Calculated properties

ordered Hf<sub>0.2</sub>Zr<sub>0.8</sub>C [C2/m], neutral C monovacancy (site 1 of 3), 30 atoms per supercell, pure elements as reference
functional: r2SCAN+SOC
remark: doubtful: it includes the strain energy of another functional's geometry
E<sub>form</sub>: 1.1 eV

ordered Cd<sub>0.5</sub>Zn<sub>0.5</sub>SiAs<sub>2</sub> [I-4]
functional: vdW-DF3-opt2
formation energy from the elements: -0.1 eV per atom

B2 PtAl [Pm-3m]
functional: SOGGA
bulk elastic modulus: 209 GPa

TiSi<sub>3</sub>O<sub>8</sub> [Pmmm], neutral O monovacancy (site 2 of 4), 36-atom supercell
functional: MS-B86bl
calculated widest band gap in the vicinity of the Fermi level: 0.430 eV
calculated HOMO-LUMO gap: 0.000 eV